DFT results

Within mBEEF, Sn2TiO4 [P42/mbc, No. 135] (under uniaxial strain of -1.5% in the [110] direction) is found to have an effective mass of electrons of 1.40 m_0. Within PBEsol, Nb2O5 [Pmma, No. 51] is found to have an effective mass of electrons of 0.52 m_0. As measured, Nb2O5 (phase not stated) has an electron mass of 3 m_e (density-of-states). Si4AsN3O2 [Cc] (P1 order with 31% unlike pairs) was studied in r2SCAN, where its effective mass of electrons equals 2.00 m_0. Within PBEsol, CsKCuBrCl6 [P42/mmc, No. 131] is found to have an effective mass of electrons of 0.23 m_0. Within MGGAC, SrTiO3 [Amm2, No. 38] (in the unit cell of BaTiO3) is found to have an effective mass of electrons of 0.86 m_0. Experimentally, SrTiO3 (phase not stated) has an electron mass of 4.9 m_e (5.3e+20 carriers per cm³, 4.2 K, density-of-states, all ellipsoids, n-type hydrogen-reduced, magnetic susceptibility). MgPb2ZnSe4 [I-4, No. 82] was studied in r2SCAN, where its effective mass of electrons equals 0.47 m_0. C2H8Cl2N4O2Zn [P-1, No. 2] was studied in HSE06+D3, where its effective mass of electrons equals 0.64 m_0. Within rVV10, C7H6ClNO2 [P-1, No. 2] (at p = 3 GPa) (remark: doubtful) is found to have an effective mass of electrons of 4.31 m_0. PdS2Br6 [P-1, No. 2] was studied in GLLB-SC (remark: doubtful), where its effective mass of electrons equals 0.81 m_0. MgCdO2 [P4/nmm] was studied in r2SCAN, where its effective mass of electrons equals 0.27 m_0. CuZnHgBSe4 [I-4, No. 82] (under uniaxial strain of +0.5% in the [100] direction) was studied in HSE06, where its effective mass of electrons equals 0.13 m_0. Within mTASK, B2PN [Amm2, No. 38] is found to have an effective mass of electrons of 0.40 m_0. Na3NbSe2Te2 [Fmm2, No. 42] was studied in PBEsol+D3(BJ), where its effective mass of electrons equals 0.74 m_0. MgCd5ZnTe7 [R3m, No. 160] (uniaxial ε_[11-20] = +2%, ε⊥ = 0) was studied in r2SCAN, where its effective mass of electrons equals 0.11 m_0. NaPbCoH6 [F-43m] was studied in optB88-vdW, where its effective mass of electrons equals 0.61 m_0. Within r2SCAN, Mg2ScTaO6 [R3, No. 146] is found to have an effective mass of electrons of 1.77 m_0. CuAg3Hg2Si2S8 [P1, No. 1] (at p = 1 GPa) was studied in r2SCAN, where its effective mass of electrons equals 0.20 m_0. NiPtO4 [P-3m1] (-1% uniaxial strain along [0001]) was studied in TM (remark: doubtful: the gap is so narrow that the bands may be inverted), where its effective mass of electrons equals 1.15 m_0. Within r2SCAN, ScIn5B2N8 [P3m1, No. 156] is found to have an effective mass of electrons of 0.12 m_0. Within HSE06, Li2BaSiO4 [I-42m, No. 121] (in the unit cell of Li2BaGeO4) is found to have an effective mass of electrons of 0.49 m_0. CI2Se4 [Pna21, No. 33] was studied in LDA, where its effective mass of electrons equals 0.45 m_0. C12H24N2S2 [P-1, No. 2] (at p = 1.5 GPa) was studied in LDA, where its effective mass of electrons equals 3.22 m_0. Within HSE06, Cs4Na2SbP [P-6m2] is found to have an effective mass of electrons of 0.19 m_0. Within HSE06, ZnCd3SeTe3 [Amm2, No. 38] is found to have an effective mass of electrons of 0.11 m_0. Within HSE06, Ba2Sr2Se3Te [I4/mmm, No. 139] (at p = 4 GPa) is found to have an effective mass of electrons of 0.36 m_0. Ruddlesden-Popper Ba2ZrO4 (+4.5% [001]/[100] shear strain) was studied in LDA (remark: doubtful), where its effective mass of electrons equals 0.49 m_0. Within r2SCAN, RbCrTe2O8 [P-3, No. 147] is found to have an effective mass of electrons of 0.61 m_0. Within r2SCAN, SnPb5SeTe5 [Cm, No. 8] (remark: doubtful) is found to have an effective mass of electrons of 0.15 m_0. Within PBEsol, NaScTi2O6 [R3, No. 146] (remark: doubtful) is found to have an effective mass of electrons of 1.60 m_0. Within BEEF-vdW, HP1-SiS2 (under uniaxial strain of -2.4% in the [001] direction) is found to have an effective mass of electrons of 0.91 m_0. Within r2SCAN, MgCdSn2Sb4 [I-4, No. 82] is found to have an effective mass of electrons of 0.03 m_0. Within LDA, C7H4I2O [P21, No. 4] is found to have an effective mass of electrons of 3.85 m_0.